Computed values

Calculations on the neutral nitrogen interstitial (N_i) in Ni2AgAl3 (P4/mmm, No. 123) (supercell size: 24 atoms) with r2SCAN meta-GGA yield a largest shift of a host atom of 0.523 Å. With r2SCAN meta-GGA, we obtain for the neutral oxygen interstitial (O_i) in In6GaPAs6 (R3m, No. 160) (supercell size: 42 atoms) a largest shift of a host atom of 0.460 Å.